Task: estimate the r2SCAN+SOC result for substitutional B on the C site in Ti4AuZnC2 [P-6m2, hexagonal] (substituted fraction x = 1/8) (remark: doubtful: it includes the strain energy of another functional's geometry).
Answer: substitution energy 1.50 eV